Computed values

Crystal & Symmetry & System & Theory & Result \\
\hline
La2O3 & P6/mmm & -1% biaxial strain in the (0001) plane & PBE & E(ε) − E(0) 2.478 meV atom⁻¹; ⟨σ_∥⟩ (tension positive) -1.728 GPa \\
Mo2S3Te & P3m1 & -0.75% uniaxial strain along [0001] & PET-OMat-S+D3(BJ) (machine-learned potential) & E(ε) − E(0) 0.196 meV atom⁻¹; uniaxial stress σ (positive in tension) -0.441 GPa \\
Be2Zn2STe3 & Cm & +3% biaxial strain in the (001) plane, other dimensions held & MACE-MPA-0 (machine-learned potential) & E(ε) − E(0) 16.16 meV atom⁻¹; ⟨σ_∥⟩ (tension positive) 3.429 GPa \\
tungsten(VI) oxide & Pm-3m, no. 221 & +1.5% (001) biaxial strain & PBEsol & E(ε) − E(0) 12.59 meV atom⁻¹; ⟨σ_∥⟩ (tension positive) 9.462 GPa \\
alpha-CdSO4 & Pmn21 & -4.5% uniaxial strain along [001], other dimensions held & MACE-MPA-0 (machine-learned potential) & E(ε) − E(0) 6.954 meV atom⁻¹; uniaxial stress σ (positive in tension) -4.114 GPa \\
MgCr2O4 & Cmc21 & -1% uniaxial strain along [001] & rigid-ion Morse (force field) & E(ε) − E(0) 0.963 meV atom⁻¹; uniaxial stress σ (positive in tension) -3.256 GPa \\
vacancy-ordered double perovskite cesium tellurium chloride & - & -2% (001) biaxial strain & CHGNet 0.3.0 (machine-learned potential) & E(ε) − E(0) 1.013 meV atom⁻¹; ⟨σ_∥⟩ (tension positive) -0.242 GPa \\
Hf2N5W2 & C2/m, no. 12 & +3% (001) biaxial strain & PET-OMat-S (machine-learned potential) & E(ε) − E(0) 27.51 meV atom⁻¹; ⟨σ_∥⟩ (tension positive) 12.38 GPa \\
Ga3InS2Se2 & P3m1, no. 156 & +1.5% [1-100] uniaxial strain & LDA & E(ε) − E(0) 1.389 meV atom⁻¹; uniaxial stress σ (positive in tension) 1.276 GPa \\
boron nitride & P-6m2, no. 187 & (0001) in-plane biaxial strain of -2.4%, no out-of-plane cell relaxation & GFN1-xTB (tight binding) & E(ε) − E(0) 38.49 meV atom⁻¹; ⟨σ_∥⟩ (tension positive) -29.51 GPa \\
CrMoO6 & - & nanosheet, biaxial in-plane strain ε = +1% & PET-OMAD-S (machine-learned potential) & E(ε) − E(0) 0.866 meV atom⁻¹; mean normal membrane stress (tension positive) 0.783 N/m \\
MgO4SiZn & Imma, no. 74 & +1.2% [001] uniaxial strain & rigid-ion Morse (force field) & E(ε) − E(0) 0.932 meV atom⁻¹; uniaxial stress σ (positive in tension) 2.577 GPa \\
MgO2Zn & Pmc21, no. 26 & +2% [100] uniaxial strain & PBEsol & E(ε) − E(0) 1.720 meV atom⁻¹; uniaxial stress σ (positive in tension) 2.345 GPa \\
MoS3SeW & P3m1, no. 156 & -1% (0001) biaxial strain & PET-MAD-S 1.6+D3(BJ) (machine-learned potential) & E(ε) − E(0) 3.529 meV atom⁻¹; ⟨σ_∥⟩ (tension positive) -3.001 GPa \\
AlGaO3 & R3c & -2% biaxial strain in the (11-20) plane & PBE+D3 & E(ε) − E(0) 10.08 meV atom⁻¹; ⟨σ_∥⟩ (tension positive) -8.971 GPa \\
Co3GeHf3Si2 & P-6, no. 174 & shear strain of +2.25% between the [11-20] and [0001] directions & MACE-MPA-0 (machine-learned potential) & E(ε) − E(0) 3.180 meV atom⁻¹; τ_shear 3.057 GPa \\